| formula | space group | system | method | lowest optical-branch frequency at the BZ center (negative for an imaginary mode) [1/cm] |
|---|---|---|---|---|
| ordered K0.5Na0.5TaO3 | Fm-3m | (001) plane strained biaxially by -3% | PBEsol | -178.2 |
| BaPd2Sn2 | C2/m | +1.6% uniaxial strain along [100] | MACE-MPA-0 (machine-learned potential) | 56.66 |